formula	space group	case	method	remark	result
the reaction SiI2* → SiI* + I* on Si-terminated TaSi2(10-12) precovered with 15.7 Si per nm²	-	1.53 nm² cell	RPBE//rev-vdW-DF2	not checked against measurements; the surface itself rearranges; the layer rearranges into a lower form than its reference; the layer is metastable	reaction energy with each species adsorbed separately -0.25 eV
Ni3Si	Pm-3m	dissolved V, rich limits set by the pure elements or spontaneous vacancies, ignoring other compounds	r2SCAN	this method missed its lab check; this route is in doubt	equilibrium activation energy Q for diffusion via Ni vacancies in the Ni-rich limit, measured from its lowest-energy site 3.78 eV; equilibrium activation energy Q for diffusion via Ni vacancies in the Si-rich limit, measured from its lowest-energy site 1.96 eV
Si(100)-(2×1), with one Cl on each dimer atom, after 3.4 exchanges per nm² of Cl for F	-	one impact of a neutral 25 eV Ar atom, incident along the normal, aimed at a point 0.1 Å from the highest Si atom, on a line that passes 0.58 Å from F 1.5 Å above the top and 0.10 Å from Si at the top, slab at 0 K, depths below the host's highest atom, negative above it	r²SCAN molecular dynamics	one trajectory, not a mean	kinetic energy of the impinging particle at a simulation time of 43.3 fs 3.63 eV; kinetic energy of the impinging particle at a simulation time of 63.8 fs 0.93 eV; kinetic energy of the impinging particle at a simulation time of 144.5 fs 0.50 eV; kinetic energy of the impinging particle at a simulation time of 210.5 fs 0.93 eV; kinetic energy of the impinging particle at a simulation time of 240.5 fs 0.93 eV; kinetic energy of the impinging particle at a simulation time of 301 fs 0.94 eV
(0001) surface of InN, hydrogen-terminated away from the reaction site	-	reaction CH3* + H* → CH4(g) (recombinative desorption) at two neighbouring top atoms (In-CH3 and In-H), 3/4 ML H, 1.30 nm² supercell	r²SCAN+rVV10	this method missed its lab check on barriers	Ea 1.79 eV
cassiterite (SnO2)	-	(Al_Sn + N_O) complex, charge +4, C1 symmetry, local vibrational mode: the 2nd highest of 6 found about its light atoms, an asymmetric O-N-O stretch	r2SCAN	its lab check passed, but had no case like this; the defect has a further local mode, which wasn't calculated	change in harmonic vibrational frequency on ¹⁵N labelling of the ¹⁴N atom of the defect -25.6 cm-1; Δω_harm (¹⁶O → ¹⁸O at an O site 1.27 Å from the defect N) -16.6 cm-1
a-In–Ga–Zn–O with cation ratio In:Ga:Zn = 3:2:1	-	In atom (with a share of the trapped electrons; neighbours O at 2.15, 2.23, 2.24, 2.26 and 2.61 Å; nearest metal In at 3.12 Å; 4.34 Å from the defect) at interstitial H (charge -1; as a hydroxyl; nearest metals Ga at 2.5 Å, In at 2.6 Å, Zn at 2.6 Å, Zn at 3.0 Å and In at 3.1 Å)	LAK on r²SCAN geometries	such values missed their lab check, which had only other elements; a learned potential made the glass; it may ionize in a larger cell; metals trap two of the electrons, and in HSE06 such forms are almost never as stable as charge +1; includes a lasting rearrangement of the glass	¹¹⁵In quadrupolar coupling constant C_Q 237 MHz; electric-field-gradient (EFG) asymmetry η 0.70
HfZrO4	Pc	(La_Zr + W_Hf) complex, polar orthorhombic phase, Hf and Zr in alternate (001) planes, charge 0, spin 1/2, about C1 symmetry, nucleus: Zr with 7 O at 2.03 to 2.26 Å, 3.46 Å from the atom with the most spin	HSE06	hardly checked against measurements for such a metal; the isotropic part is numerically unsure by about 3 MHz; the isotropic part lacks core polarization	a_iso(⁹¹Zr) -8.32 MHz
Y2O3(111) (bixbyite, hydroxylated, bridging OH: 3.1 nm⁻²)	-	C atom (in C5HF6O2; bonded to O and 2 C; one of 2 alike) of reacted hexafluoroacetylacetone (enol) (split into C5HF6O2 (on Y) and H (on O)), θ = 0.52 nm⁻²	PBEsol ΔSCF on r²SCAN+rVV10 geometries	its lab check passed, but had no case like this; other products may be lower; less sure, as electrons probably drifted into a level that the hole pulls down	C 1s BE (vs. E_vac of the adsorbate-free surface, one-point calibration to experiment) 291.67 eV
intermediate in the aqueous cleavage of the Si-O bond of Si(CH3)(OH)2-OSiH3 (a cluster model of a low-k organosilicate) by water (helped by acetic acid)	-	3 further explicit waters, etchant at 1 mol/L, associative path; at this point: adduct	ωB97M-V/SMD//B3LYP-D4	-	Wiberg bond index of the Si–O bond to the leaving group 0.54; partial charge on the central Si from IAO population analysis 1.77 e; charge of the departing O atom in the intrinsic atomic orbital basis -1.00 e
anatase (TiO2)	-	point defect Zn_Ti, charge -1, spin 1/2, about C2v symmetry, nucleus: Ti with 6 O at 1.84 to 2.07 Å, 2.07 Å from the atom with the most spin, mean of 2 alike	HSE06	this charge is never the stable one	isotropic hyperfine parameter a for ⁴⁷Ti 3.42 MHz; A_dip(⁴⁷Ti) (A∥ = A_iso + 2A_dip) -0.18 MHz; CQ(⁴⁷Ti) 18.7 MHz; EFG asymmetry (Vxx − Vyy)/Vzz 0.52; Voronoi spin population of the atom -0.022 electrons; l = 0 projected spin population in the atom's PAW sphere -0.001 electrons
Pt2Si	I4/mmm	free-standing 3.08 nm thick (001) film, 21 atomic layers, both faces Si-terminated, 300 K, current along [010]	r2SCAN	not checked against measurements	width-normalised ballistic conductance for a chemical potential shift of -0.2 eV 16.0 G₀/nm; width-normalised ballistic conductance for a chemical potential shift of -0.1 eV 15.0 G₀/nm; width-normalised ballistic conductance for a chemical potential shift of +0.1 eV 14.8 G₀/nm; width-normalised ballistic conductance for a chemical potential shift of +0.2 eV 14.3 G₀/nm
amorphous Si3N4 with 4.3 NH2 and 4.3 NH per nm²	-	etch step (*N)SiF3 + HF(g) + HF(g) → *NH + HF(g) + SiF4(g) (HF breaking the last Si-N back bond, with a second HF as the proton's relay; once the site has reacted with 2 HF), Si site with initial d(Si–F) = 1.58, 1.58, 1.58 Å and d(Si–N) = 1.67 Å, 1.16 nm² supercell	r²SCAN+rVV10	this method missed its lab check on barriers; a higher saddle may lie on the way; its edge-sharing tetrahedra may be unusually reactive; one patch of a glass that a learned potential made; one site of one small amorphous model; the surface is metastable, as it has a lower form	activation barrier relative to the adsorbed state 1.35 eV; transition-state energy relative to the separated reactants -0.41 eV; energy barrier of the back reaction from the adsorbed products 0.83 eV; overall activation barrier including product desorption (maximum energy increase from any state to a subsequent one) 1.60 eV
bare (010) surface of NiSi (space group Pnma, b < a and b < c)	-	C atom (bonded to O and Ni, and to Ni of the surface; one of 2 alike) of intact adsorbed Ni(CO)4, θ = 0.89 nm⁻²	PBEsol ΔSCF on r²SCAN+rVV10 geometries	its lab check passed, but had no case like this; the thin slab distorts; the surface is metastable, as it has a lower form; partly dissociated, with a bond stretched by over 18%; at best metastable, as a reacted form is lower	C 1s core-level binding energy (CLBE, Fermi-level reference, aligned to one measured peak) 286.13 eV
Rh(MeCp)(chd) adsorbed on Rh(111) precovered with 7.6 CO per nm²	-	1.57 nm² cell, chd: 1,3-cyclohexadiene	optB88-vdW//rev-vdW-DF2	the same calculation in rev-vdW-DF2 missed its lab check on clean surfaces	energy of adsorption (negative = exothermic) -2.14 eV; change in E_ads with respect to the pristine surface (positive = less strongly bound) -0.78 eV
perovskite CaHfO3	-	(110) film at 0% biaxial strain, space group P-1, pseudocubic axes a ≤ b	LDA	the same calculation in r2SCAN+rVV10 missed its lab check; r2SCAN+rVV10 missed a lab check of how strain shifts anatase's soft mode	fractional soft-mode contribution to ε_ion along a 0.42; proportion of the ionic dielectric response along b arising from the soft phonon 0.24
the reaction Ru(acac)2(CO)2* → Ru(acac)(CO)2* + acac* on Ru(10-15) precovered with 5.9 O per nm²	-	1.69 nm² cell, acac: acetylacetonate	harmonic transition-state theory on r²SCAN+rVV10//rev-vdW-DF2	the same calculation in rev-vdW-DF2 missed its lab check on clean surfaces' barriers; the layer rearranges into a higher form than its reference, and a lower one may exist; the search may have missed a lower arrangement of the layer; DFT didn't follow the whole path; may be too fast, as any rise to the separated fragments isn't counted	lg(k_fwd/s⁻¹) at 200 °C -0.5; lg(k_fwd/s⁻¹) at 300 °C 2.0; lg(k_fwd/s⁻¹) at 400 °C 3.8; log10 γ (reaction probability per gas-phase collision with the surface, no blocking by the layer, 300 °C) 0.0
MgO	Fm-3m	B on Mg's site next to Ti on Mg's site, charge +2, spin 1/2, about C1 symmetry, nucleus: O with 5 Mg at 2.09 to 2.16 Å and 1 Ti at 2.10 Å, 2.1 Å from the atom with the most spin	HSE06	-	isotropic hyperfine interaction with the oxygen-17 nucleus 0.84 MHz; A_dip(¹⁷O) (A∥ = A_iso + 2A_dip) -3.65 MHz; eQV_zz/h at the ¹⁷O nucleus 0.51 MHz; EFG asymmetry (Vxx − Vyy)/Vzz 0.60; Voronoi spin population of the atom 0.026 electrons; p-orbital spin population in the atom's PAW sphere 0.008 electrons
gas-phase ligand exchange Ir(acac)(cod) + AlI3 → Ir(cod)I + Al(acac)I2	-	acac: acetylacetonate, cod: 1,5-cyclooctadiene	ωB97X-D3(BJ)	-	Ir-I distance (new bond, first product) 2.57 angstrom; BO_Mayer(Ir–I) of the new bond in product 1 0.88; Hirshfeld atomic charge of iridium in product 1 0.19 e; length of the new aluminum–oxygen bond in the second reaction product 1.80 angstrom; Mayer bond order of the new Al-O bond in the second product 1.59; q(Al) (Hirshfeld, second product) 0.38 e
hexagonal La2O3	P-3m1	Sr on La's site next to a vacancy of O, charge 0, spin 1/2, on the O site with 6 La at a mean 2.73 Å, about Cs symmetry, nucleus: La with 6 O at 2.30 to 2.72 Å, with the most spin	HSE06	the isotropic part lacks core polarization	A_iso(¹³⁹La) 141 MHz; ¹³⁹La dipolar hyperfine term A_dip (A∥ = A_iso + 2A_dip) 23.1 MHz
reaction Cu(hfac)(cod)* → Cu(hfac)* + cod* on Al-terminated θ-CuAl2(001) precovered with 1.6 CH3CH(CH2)CH3 per nm²	-	1.83 nm² cell, cod: 1,5-cyclooctadiene, hfac: hexafluoroacetylacetonate	harmonic transition-state theory on RPBE//rev-vdW-DF2	the layer has a lower arrangement that the search missed; the saddle has no imaginary mode on a rigid slab; the surface itself rearranges; the layer rearranges into a lower form than its reference; may be too fast, as any rise to the separated fragments isn't counted; further bonds break past the saddle	log10 γ (reaction probability per gas-phase collision with the surface, no blocking by the layer, 300 °C) -9.5
coherent, periodic (110) multilayer of perovskite-phase BaTiO3 and BaSnO3	-	alternating 1 and 1 cation layers, stress-free, space group P4mm	r²SCAN+rVV10	not checked against measurements	ECN of Sn 6; maximum tin offset with respect to its site in the ideal structure 0.03 angstrom; average length of the bonds to titanium 1.942 angstrom; length of the shortest bond to any titanium atom 1.816 angstrom; ECN of Ti 5.2; maximum titanium offset with respect to its site in the ideal structure 0.18 angstrom
clean Co(0001) surface	-	surface Co atom (bonded to 9 Co, and to F of the adsorbate; level with the adsorbate-free surface's top heavy atom; one of 6 alike) beside the adsorbed product of the step WF5* → WF4* + F* (earlier: WF6 dissociates at its bond to F), θ = 1.19 nm⁻²	PBEsol ΔSCF on r²SCAN+rVV10 geometries	its lab check passed, but had no case like this; the product may have lower forms; about the mean of a spin-split line	cobalt 2p3/2 core-electron binding energy shift (ΔCEBE) from the same level in the substrate -0.21 eV
water-driven breaking of the B-O bond in [BF3-OSiH3]⁻ in aqueous solution, with the anion as a cluster model of borosilicate glass	-	3 additional explicit water molecules, pure water, direct pathway without an adduct	B3LYP-D4/C-PCM	this method missed its lab check	Gibbs free energy at 25 °C of the upper point relative to the lower point (points taken from the ωB97M-V barrier) 163.7 kJ/mol
low-quartz SiO2(0001) with 9.7 geminal silanol groups per square nanometre	-	recoil ejection of Si(OH)2 from the surface, outward-normal kick to Si(OH)2 (2× Si-O surface bonds, Si at −1.00 Å relative to the highest atom), 1.44 nm² cell area, 0 K, one trajectory, 17.04 eV recoil, fragment comprising the kicked atoms and ligands that remained bound to them, less any that dissociated	r²SCAN molecular dynamics	may be off, as the trajectory didn't conserve energy well	inward force on the departing fragment at 183.05 fs 0.90 eV/Å; inward force on the departing fragment at 254.7 fs -2.05 eV/Å; inward force on the departing fragment at 310.47 fs -1.96 eV/Å
α-BeO	-	point defect P_Be	r2SCAN	-	nearest-neighbour P–Be distance, charge state -5 2.08 angstrom; off-center displacement of P (charge state -5) 0.43 angstrom
chlorine-terminated monoclinic HfO2(-111) with 2.3 terminal and 6.9 bridging Cl atoms per square nanometre	-	surface Hf atom (bonded to 4 O and 3 Cl, and to F of the adsorbate; 2.0 Å below the adsorbate-free surface's top heavy atom) beside reacted HF (split into F (on Hf) and H (on Cl)), θ = 0.76 nm⁻²	r²SCAN ΔSCF on r²SCAN+rVV10 geometries	its lab check passed, but had no case like this; other products may be lower; less sure for a transition metal in a compound	hafnium 4f7/2 core-electron binding energy shift (ΔCEBE) from the same level in the substrate 0.39 eV; ΔBE_initial(Hf 4f7/2) vs. substrate peak 0.35 eV; ΔBE_final(Hf 4f7/2) vs. substrate peak 0.04 eV
aluminum (111) (clean starting surface, added chlorine coverage 3.6 nm⁻²)	-	recoil ejection of AlCl from the surface, kick along the outward normal to the group fragment of 1 Al and 1 Cl as a whole, which has 2 Al-Al and 2 Al-Cl bonds to the surface and whose Al lies 1.65 Å below the highest atom, 0.83 nm² cell at 0 K	r²SCAN molecular dynamics	not checked against measurements	estimated residual outward kinetic energy of AlCl3 after escape, for a recoil energy of 2.249 eV 0.01 eV; estimated residual outward kinetic energy of AlCl3 after escape, for a recoil energy of 2.373 eV 0.03 eV; estimated residual outward kinetic energy of AlCl3 after escape, for a recoil energy of 2.514 eV 0.06 eV; estimated residual outward kinetic energy of AlCl3 after escape, for a recoil energy of 2.673 eV 0.12 eV; estimated residual outward kinetic energy of AlCl3 after escape, for a recoil energy of 3.083 eV 0.37 eV; estimated residual outward kinetic energy of AlCl3 after escape, for a recoil energy of 4.447 eV 1.46 eV
the aqueous cleavage of the Ge-Ge bond of GeH(GeH3)2-GeH3 (a cluster model of germanium) by water (helped by H3PO4)	-	3 further explicit waters, etchant at 1 mol/L, direct path with no adduct	ωB97M-V/C-PCM//B3LYP-D4	this method missed its lab check; no saddle was found, so a constrained structure stands in for it	Gibbs free energy of the first transition state (Ge-O bond formation and Ge-Ge bond cleavage) relative to the separated reactants at 25 °C 207.4 kJ/mol
gaseous AsPhCl2	-	name: dichloro(phenyl)arsine	CCSD(T)//ωB97X-D3(BJ)	not checked against measurements	first vertical ionization energy 9.64 eV; adiabatic ionisation potential (AIP) 9.09 eV; vertical EA 0.14 eV; adiabatic electron affinity 1.54 eV; anion vertical detachment energy 3.51 eV
isolated Mo adatom on Au(111) at an A step (square microfacet)	-	-	transition-state theory on PBEsol with r²SCAN+rVV10's prefactor	the same calculation in r2SCAN+rVV10 missed its lab check on barriers; the adatom is metastable, as it's lower once it enters or rearranges the surface	hopping rate per path for step descent at 25 °C 810 s⁻¹; hopping rate per path for step descent at 100 °C 61000 s⁻¹; hopping rate per path for step descent at 250 °C 8.5e+06 s⁻¹; hopping rate per path for step descent at 400 °C 1.3e+08 s⁻¹
dissociation of adsorbed Ir(CH2CHCH2)3 into adsorbed Ir(CH2CHCH2)2(CH2CHCH) and H on CO-precovered Ir(211) (7.7 CO per nm²)	-	1.82 nm² surface supercell	optB88-vdW//rev-vdW-DF2	the same calculation in rev-vdW-DF2 missed its lab check on clean surfaces' barriers; any barrier to entering the layer is left out	apparent activation barrier, referenced to the gas-phase reactant -1.73 eV
hydroxylated α-Al2O3(0001) surface bearing 15.3 bridging OH per nm²	-	reaction O-H* + (O)2SiH(NMe2)* → (O)3SiH* + HNMe2 (later ligand exchange; following O-H* + SiH(NMe2)3 → O-SiH(NMe2)2* + HNMe2 and then O-H* + O-SiH(NMe2)2* → (O)2SiH(NMe2)* + HNMe2; the grafted Si is bonded to two O of the surface), 1.37 nm² surface cell	r²SCAN+rVV10	not checked against measurements	E(separated products) − E(initial state) 0.52 eV